Computed values

1. Sr₄Sn₃O₁₀ in I4/mmm: r2SCAN50 calculated VBM–CBM gap 7.0 eV